Calculated properties

Fe₅Si (P6̄2m), under biaxial strain of +1% in the (0001) plane, other dimensions fixed / OFR2 (remark: doubtful) / strain energy 4.421 meV atom⁻¹ / average in-plane stress (tensile positive) 1.482 GPa
In2AsP (P4/mmm), +0.75% shear strain between [001] and [110] / BEEF-vdW (remark: doubtful: the k-mesh, or the interpolation on it, may be too coarse) / strain energy 0.052 meV atom⁻¹ / shear stress 0.120 GPa
TiCoCu (I4mm), +2.4% biaxial strain in the (001) plane, other dimensions held / EAM (force field) (remark: doubtful: it relaxed to a cell whose proportions differ from the given one's by over 8%) / strain energy 11.61 meV atom⁻¹ / average in-plane stress (tensile positive) 5.443 GPa
BaSrGa₆AlIn (Imm2), (010) in-plane biaxial strain of +1% / PET-MAD-S 1.6 (machine-learned potential) / strain energy 1.405 meV atom⁻¹ / average in-plane stress (tensile positive) 0.971 GPa
Ta2TiNb12 (I4/m), -2.25% uniaxial strain along [001], other dimensions held / PET-MAD-S 1.6 (machine-learned potential) / strain energy 4.186 meV atom⁻¹ / stress along the uniaxial loading direction (positive for tension) -3.358 GPa
hexagonal CrSi₂, +1% [0001] uniaxial strain, lateral dimensions fixed / SevenNet-l3i5 (machine-learned potential) / strain energy 1.226 meV atom⁻¹ / stress along the uniaxial loading direction (positive for tension) 3.240 GPa
SrIr2O6 (P-31m), +0.75% uniaxial strain along [0001] / MACE-MPA-0 (machine-learned potential) / strain energy 0.155 meV atom⁻¹ / stress along the uniaxial loading direction (positive for tension) 0.449 GPa
ordered Hf₀.₂Zr₀.₈N (I4/mmm), under biaxial strain of +2.4% in the (001) plane, other dimensions fixed / PET-MAD-S 1.6 (machine-learned potential) / strain energy 22.19 meV atom⁻¹ / average in-plane stress (tensile positive) 11.57 GPa
FeCo7 (Fm-3m), +1% biaxial strain in the (001) plane / MEAM (force field) / strain energy 1.667 meV atom⁻¹ / average in-plane stress (tensile positive) 2.347 GPa
Gd₄PtHg₂Ga (Pmmm), uniaxial [010] strain of -2.25% / SevenNet-l3i5 (machine-learned potential) / strain energy 1.327 meV atom⁻¹ / stress along the uniaxial loading direction (positive for tension) -0.755 GPa
CsYHgSe₃ (Cmcm), uniaxial [010] strain of +1.5% / PET-OMAD-S+D3(BJ) (machine-learned potential) / strain energy 0.602 meV atom⁻¹ / stress along the uniaxial loading direction (positive for tension) 0.469 GPa
Ni3CuAl6 (P3m1), +0.75% shear strain between [1-100] and [0001] / SevenNet-0 (machine-learned potential) / strain energy 0.084 meV atom⁻¹ / shear stress 0.254 GPa
ordered AlAs₀.₄Sb₀.₆ (R3̄m), uniaxial [0001] strain of +1% / PET-OMat-S (machine-learned potential) / strain energy 0.027 meV atom⁻¹ / stress along the uniaxial loading direction (positive for tension) 0.054 GPa
FePt2Ni (P4/mmm), +1% uniaxial strain along [100], other dimensions held / MACE-MPA-0 (machine-learned potential) / strain energy 1.420 meV atom⁻¹ / stress along the uniaxial loading direction (positive for tension) 3.259 GPa
MoW₅Ir₄Ni₂ (Cm), under biaxial strain of +2.4% in the (001) plane, other dimensions fixed / PET-OMAD-S (machine-learned potential) / strain energy 32.42 meV atom⁻¹ / average in-plane stress (tensile positive) 14.43 GPa
SeO₂ (Pmc2₁), under biaxial strain of +2% in the (010) plane, other dimensions fixed / CHGNet 0.3.0+D3(BJ) (machine-learned potential) (remark: doubtful: it relaxed to a cell whose proportions differ from the given one's by over 8%) / strain energy 2.808 meV atom⁻¹ / average in-plane stress (tensile positive) 1.297 GPa